Simulation summary

According to rev-vdW-DF2, clean C54-TiSi2(001) with adsorbed NH3 (0.64 intact molecules per nm²) (remark: the thin slab distorts; the surface is metastable, as it has a lower form) has a shortest interfacial N-Ti bond, adsorbate N to substrate Ti of 2.25 Å. At the r²SCAN+rVV10 level, atomic N adsorbed on bare Ti(0001) (coverage 0.84 per nm²) (remark: the slab's magnetism is unchecked; the slab's magnetism is probably much exaggerated) shows a shortest interfacial N-Ti bond, adsorbate N to substrate Ti of 1.89 Å. According to r²SCAN+rVV10, NH2 on TiN(111) with θ(O) = 1 ML in the next N lattice positions and θ(H) = 1/3 ML on top of the O (1.08 intact molecules per nm²) (remark: an idealized termination; at best metastable, as a reacted form is lower in r2SCAN+rVV10; a bond of the surface opens) has a shortest interfacial N-Ti bond, adsorbate N to substrate Ti of 1.89 Å and a largest change in d(N–H) from the free to the adsorbed molecule of -0.015 Å. At the r²SCAN+rVV10 level, HNEt2 adsorbed on hydroxylated anatase TiO2(001), with 4.7 terminal OH per nm² (0.78 intact molecules per nm²) (remark: the real surface's reconstruction is left out; at best metastable, as a reacted form is lower in r2SCAN+rVV10) shows a shortest interfacial N-Ti bond, adsorbate N to substrate Ti of 2.29 Å, a largest change in d(C–N) from the free to the adsorbed molecule of 0.032 Å and a largest change in d(C–H) from the free to the adsorbed molecule of -0.015 Å.